Calculated properties

With DFT-PBEsol, we obtain for Mg4CdHgZn2S8 (space group Cm) a mean interatomic distance between cadmium and its 4 nearest neighbouring atoms of 2.510 angstrom and a mean interatomic distance between mercury and its 4 nearest neighbouring atoms of 2.532 angstrom.
Calculations on MgCdZn2SeTe3 (space group Pm) with DFT-PBE yield a mean interatomic distance between cadmium and its 4 nearest neighbouring atoms of 2.802 angstrom and a mean interatomic distance between magnesium and its 4 nearest neighbouring atoms of 2.749 angstrom.